| compound | space group | case | functional | result |
|---|---|---|---|---|
| tetragonal TiRu$_{2}$Sb | P4/mmm, tetragonal | - | r2SCAN meta-GGA | DOS near E$_{F}$ (about ±0.2 eV) 0.622 states/eV per atom; mean magnitude of the group velocity on the Fermi surface 3.234 10⁵ m/s; unscreened plasma energy averaged over polarisation directions 3.691 eV; basal-plane Drude plasma energy ħω_p 2.860 eV; ω$_{p}$ ∥ c 4.951 eV; ρ × λ (directional average) 16.30 10⁻¹⁶ Ω m² |
| D0a NbNi$_{3}$ | - | under biaxial strain of -0.8% in the (010) plane | HSE06 hybrid DFT | DOS near E$_{F}$ (about ±0.2 eV) 0.404 states/eV per atom; energy relative to the unstrained structure 2.153 meV atom⁻¹; average of the two in-plane principal stresses (tension taken as positive) -3.514 GPa |